{"formula": "hydroxylated m-HfO2(001) surface at a bridging OH coverage of 7.6 nm⁻²", "case": "band of the Hf-Cl stretch of Cl bonded to two Hf (one mode per cell) at the reacting site after the step O-H* + HfCl4 → O-HfCl3* + HCl, simulation cell of 1.1 nm²", "xc": "r2SCAN+rVV10", "remark": "the product may have lower forms", "mean bond distance of the stretching bonds [Å]": 2.425, "Cartesian force constant of the bonded pair projected onto the bond axis [eV/Å²]": 8.3}
{"formula": "hydroxylated α-cristobalite SiO2(101) (4.9 OH/nm², single silanols)", "case": "etch step (*O)3Si(CH3) + H2O(g) → (*O)2Si(CH3)(OH) + *OH (H2O breaking the Si-O back bond), in-plane cell area of 1.63 nm²", "xc": "r2SCAN+rVV10", "remark": "this method missed its lab check on barriers", "E(TS) − E(adsorbed reactants) [eV]": 2.09}